According to HSE06 ΔSCF on r2SCAN+rVV10 geometries, a surface Hf atom (bonded to 6 O, and to O of the adsorbate; 1.4 Å below the adsorbate-free surface's top heavy atom; one of 3 alike) beside intact adsorbed dicobalt hexacarbonyl tert-butylacetylene on bare monoclinic HfO2(-111) (coverage 0.76 per nm²) (remark: its lab check passed, but had no case like this; at best metastable, as a reacted form is lower; less sure, as electrons probably drifted into a level that the hole pulls down; less sure for a transition metal in a compound) has a Hf 4f7/2 core-level shift with respect to the substrate line of 0.13 eV.